First-principles data

crystal & case & functional & remark & formation energy (against H2O(g) and H2(g)) [eV] & change in adsorption energy from the clean surface (positive if weaker) [eV] \\
\hline
O adatom on Ru(0001) precovered with 2.9 CH$_2$CHCH$_2$ per nm² & surface cell area 1.02 nm² & rev-vdW-DF2 & this method missed its lab check on clean surfaces & -0.64 & -0.01 \\